Computed values

With GGA-PBEsol, we obtain for Ga substituting for Zn (site 3 of 3) in Hg3Zn3S5Se (P3m1) (1 in 9) a lattice parameter a of 3.994 Å, a c lattice constant of 19.97 Å, a mean dopant-site bond length (CN = 4) of 2.424 Å and a ΔV/V (per-atom volumes) of 1.086 %.
Calculations on disilicon carbide (Imm2, no. 44) with GGA-PBE yield a lattice parameter a of 3.231 Å, a lattice parameter b of 10.14 Å, a c lattice constant of 4.807 Å, a ρ_calc of 2.874 g cm⁻³, a mean nearest-neighbor separation of 1.989 Å and a closest atom–atom distance of 1.925 Å.